Computed values

Formula; Symmetry; Case; experiment; Theory; Remark; Result
rocksalt HfC(001) slab; Fm-3m; 9.3 Å film; HfC (phase not stated): mean surface energy = 1.825 J/m² (1773 K, multiphase equilibrium); GGA-PBE; -; surface energy 1.8 J/m²
Hg4CdTe5(11-20) slab; R3m; 6.9 Å film; -; DFT-LDA; -; ionization potential 5.1 eV
In3Se2S; Cm; -; -; DFT-LDA; -; calculated smallest direct gap 0.262 eV
4H-SiC(10-10) slab; -; 10.7 Å film, hydrogen-capped; -; PBEsol+D3; -; ionization potential 5.0 eV
CdTe; -; (110)-oriented slab, about 14 Å thick; -; GGA-PBEsol; -; "lattice constant a 4.575 Å; lattice constant b 6.470 Å; mean distance to the nearest neighbour 2.768 Å; height between the outermost atoms 11.91 Å"
FeS; -; 2D sheet; -; r2SCAN meta-GGA; -; density of states within about 0.4 eV of the Fermi level 0.526 states/eV per atom
Fe3InO4Cl4; -; 2D sheet; -; GGA-PBE; not the ground state; "mean distance to the nearest neighbour 2.134 Å; height between the outermost atoms 5.423 Å; lattice constant a 3.793 Å; lattice constant b 6.889 Å; mean distance from Fe to its 4 nearest neighbours 2.052 Å"
CsCl-type RbBr; Pm-3m; (110) surface, 8.6 Å film; -; PBE0@PBE; -; electron affinity 1.0 eV
β-Si3N4(0001) slab; P63/m; 5.8 Å film; bulk Si3N4 (amorphous): band gap = 5.0 eV (298 K); GGA-PBEsol; -; calculated band gap 2.3 eV
Cd4MgHg3S4Se4; P3m1; -; -; PET-OMat-S (machine-learned potential); -; "elastic constant C44 13.93 GPa; highest zone-centre vibration of the computed cell 320.4 cm⁻¹; energy of mixing from CdMgSSe and CdHgSSe in the P3m1 structure 1.771 meV/atom"
2H-SnS2; P-3m1; -; -; PET-OMat-S+D3(BJ) (machine-learned potential); -; volume 23 Å³ per atom
HfTe2; P-3m1; sheet, 5 layers; -; r2SCAN meta-GGA; -; work function 4.9 eV